* Ta4WMo3N8 (C2/m, no. 12), +0.75% biaxial strain in the (010) plane: GGA-PBEsol theoretical Eg 0.00 eV
* hexagonal ZnS: GW (G₀W₀@PBE) theoretical Eg 3.22 eV [expt.: band gap 3.91 eV (2H, 2 K, gap at Gamma)]
* HfIr3 (Pm-3m, no. 221): RPBE theoretical Eg 0.00 eV
* CuBr-IV, +0.75% biaxial strain in the (001) plane: HSE (remark: doubtful: the cell may not be fully relaxed) theoretical Eg 2.45 eV [expt.: unstrained CuBr (γ, cubic, F-43m): band gap 3.08 eV (direct, at low temperature)]